| Crystal | Case | Functional | Remark | Lowest principal value of the saddle's elastic dipole less the ground state's orientation average (positive if it expands the crystal) [eV] | Middle principal value of the saddle's elastic dipole less the ground state's orientation average (positive if it expands the crystal) [eV] | Highest principal value of the saddle's elastic dipole less the ground state's orientation average (positive if it expands the crystal) [eV] |
|---|---|---|---|---|---|---|
| cubic BN | Sb_i diffusion, path: the lowest for long-range travel, charge -1 | PBEsol | a rival form or path lies close; not checked against measurements | -10.7 | 14.7 | 34.5 |
| quartz-type GeO2 | migration of the C_O–Vac_O pair, path: the lowest for long-range travel, charge 0 | r²SCAN | a rival form or path lies close; the supercell may bias an open shell's anisotropy; not checked against measurements | 0.3 | 1.6 | 8.3 |